Simulation summary

Compound; Space group; Method; E_form [eV atom⁻¹]
As2K2Pt; Cmcm; optB86b-vdW; -0.37
UNiGa; P-62m; DFT (r2SCAN); -0.41